| Compound | Symmetry | Functional | Calculated Eg [eV] |
|---|---|---|---|
| In₅BiS₂Se₂Te₅ | Cm | HSE06+D3(BJ) | 0.83 |
| Cd₃HgS₃Se | R3m | PBEsol | 0.42 |